First-principles data

We ran r²SCAN+rVV10 on an inhibitor layer of butanal (bound by butanal + H* → C4H9O*) on OH- and NH-terminated β-Si3N4(0001) (6.0 OH/nm², 6.0 NH/nm²) (grafting density 0.7 molecules/nm², 1.50 nm² simulation cell) (remark: one edge is a state of the slab's back; the slab has a lower form; this layer may not form) and found that its slab E_HOMO (vacuum level = 0) is -6.19 eV and its lowest unoccupied state of the slab, referenced to vacuum is -1.51 eV.
When the etch step (*Ge)3GeF + HF(g) → (*Ge)2GeF2 + *GeH (HF breaking the Ge-Ge back bond) on (111) surface of germanium with every outermost atom terminated by a single fluorine atom (in-plane cell area of 1.25 nm²) is calculated with r²SCAN+rVV10 (remark: a structure isn't fully relaxed; its k-points omit Γ, so the gap may be too wide), the slab valence band maximum (VBM) including surface states, relative to vacuum, before reaction is -7.42 eV and the pre-reaction lowest unoccupied energy level of the slab with respect to vacuum is -6.05 eV.